Computed values

When CsLiHgSe2 (#119) is calculated with GGA-PBEsol, the V/N is 28 Å³/atom.
We ran r²SCAN on NaTlCdSe2 (#12) and found that its V/N is 29 Å³/atom.
We ran GGA-PBEsol on Sc2PtO2 (#139) and found that its V/N is 14 Å³/atom.
When CsKHgSe2 (#119) is calculated with PBEsol+D3(BJ), the V/N is 30 Å³/atom.